| crystal | symmetry | system | theory | remark | surface formation energy [J m-2] |
|---|---|---|---|---|---|
| tetragonal Ta2Os4ZnSn | P4/mmm | (113)-oriented surface | r2SCAN | - | 2.74 |
| Ni4SiB | Pm | (210) surface, no spin | r2SCAN | - | 2.09 |
| tetragonal HfTiNb3Tc | P4mm | (103)-oriented surface | PBEsol | - | 2.29 |
| trigonal Hg7Ge5F18 | P321 | (11-20)-oriented surface | r2SCAN+D4 | perhaps lowered by a distortion | 0.21 |
| monoclinic Ac2ThSc3Bi4Sb2 | C2/m | (10-1)-oriented surface | r2SCAN | - | 0.51 |
| monoclinic KNaCu6S4 | Cm | (001)-oriented surface | r2SCAN+rVV10 | may be polar | 0.57 |
| rhombohedral AcGaO3 | R-3c | (11-20)-oriented surface | r2SCAN | - | 1.27 |
| La13Bi11O24Se12 | Amm2 | (011) surface | r2SCAN | - | 0.76 |
| monoclinic Cs5RbIn2Bi2As2 | C2/m | (201)-oriented surface | r2SCAN+rVV10 | - | 0.26 |
| orthorhombic ordered ScGe0.5Si0.5 | Amm2 | (100)-oriented surface | r2SCAN+rVV10 | - | 1.54 |
| orthorhombic Hg4SiSe6 | C222 | (130)-oriented surface | r2SCAN+rVV10 | - | 0.33 |
| ZnIn2GeN4 | Pc | (230) surface | r2SCAN+rVV10 | may be polar | 1.79 |